Simulation summary

Calculations on Ag8In3Sn [R3m] with HSEsol yield a calculated band gap of 0.0 eV.
With HISS, we obtain for WPt3 [R-3m] a density of states within about 0.2 eV of the Fermi level of 0.522 states/eV per atom, a shear modulus (Hill average) of 44.02 GPa, a Young's modulus (Hill average) of 125.9 GPa, an elastic constant C11 of 393.1 GPa, an elastic constant C12 of 352.2 GPa and an elastic constant C13 of 178.7 GPa.
Calculations on TaVB4 [Pmma] with r²SCAN yield a volume of 9 Å³ per atom.
With r²SCAN, we obtain for Ta3HfO8 [Pmmm] an energy relative to the I4/mmm order of 0.375 meV/atom.